DFT results

Crystal & Symmetry & Case & Method & Calculated smallest direct gap [eV] \\
\hline
Ba2AuN & R-3m & (11-20) surface, 10.0 Å film & HSE12s+SOC & 0.937 \\